Simulation summary

Within ωB97M-V//ωB97X-D3(BJ), the gas-phase dissociative ionization e⁻ + GaH(OMe)2 → Ga(OMe)2 + H⁺ + 2 e⁻ (remark: not checked against measurements) is found to have a thermodynamic threshold (T = 0 K) of 16.85 eV.
the gas-phase dissociative electron attachment e⁻ + InMe2(nBu) → InMe(nBu)⁻ + CH3 was studied in ωB97M-V//ωB97X-D3(BJ) (remark: not checked against measurements), where its thermodynamic threshold (T = 0 K) equals 1.48 eV.
the gas-phase ion-pair formation e⁻ + TaH2F → TaHF⁺ + H⁻ + e⁻ was studied in ωB97M-V//ωB97X-D3(BJ) (remark: not checked against measurements), where its thermodynamic threshold (T = 0 K) equals 10.11 eV.
Within B2GP-PLYP-D3(BJ)//ωB97X-D3(BJ), the gas-phase dissociative ionization e⁻ + Sn(CH2Ph)Cl3 → SnCl3 + CH2Ph⁺ + 2 e⁻ (remark: not checked against measurements) is found to have a thermodynamic threshold (T = 0 K) of 9.59 eV.
the gas-phase dissociative ionization e⁻ + HfCl3(NC4H8) → HfCl3⁺ + NC4H8 + 2 e⁻ (ligand: pyrrolidino) was studied in r2SCAN-D4//ωB97X-D3(BJ) (remark: not checked against measurements), where its thermodynamic threshold (T = 0 K) equals 11.76 eV.
OH⁻ formation from As(OH)₂ by gas-phase DEA with loss of neutral As(OH) was studied in CCSD(T)//ωB97X-D3(BJ) (remark: not checked against measurements), where its thermodynamic threshold (T = 0 K) equals 1.74 eV.
Within ωB97M-V//ωB97X-D3(BJ), the gas-phase dissociative ionization e⁻ + Ta(NtBu)F → Ta(NtBu)⁺ + F + 2 e⁻ (remark: not checked against measurements; spin-contaminated; a ground state's spin is unsure) is found to have a thermodynamic threshold (T = 0 K) of 13.03 eV.
Within PBE0-D3(BJ)//ωB97X-D3(BJ), the gas-phase ion-pair formation e⁻ + ZnMe(NEt2) → ZnMe⁻ + NEt2⁺ (rearranged) + e⁻ (remark: not checked against measurements) is found to have a thermodynamic threshold (T = 0 K) of 7.32 eV.
the gas-phase dissociative ionization e⁻ + Cu(NEtMe) → Cu⁺ + NEtMe + 2 e⁻ was studied in r2SCAN-D4//ωB97X-D3(BJ) (remark: not checked against measurements), where its thermodynamic threshold (T = 0 K) equals 10.21 eV.
Within PBE0-D3(BJ)//ωB97X-D3(BJ), the gas-phase dissociative ionization e⁻ + Rh(EtCp)(cod) → Rh(cod)⁺ + EtCp + 2 e⁻ (cod: 1,5-cyclooctadiene) (remark: not checked against measurements) is found to have a thermodynamic threshold (T = 0 K) of 9.79 eV.
the gas-phase DI channel e⁻ + SiHBr₂ → 2e⁻ + SiBr₂⁺ + H was studied in r2SCAN-D4//ωB97X-D3(BJ) (remark: not checked against measurements), where its thermodynamic threshold (T = 0 K) equals 11.21 eV.
the gas-phase ion-pair process e⁻ + TaF₂(NH₂) → TaF₂⁺ + NH₂⁻ + e⁻ was studied in r2SCAN-D4//ωB97X-D3(BJ) (remark: not checked against measurements), where its thermodynamic threshold (T = 0 K) equals 11.78 eV.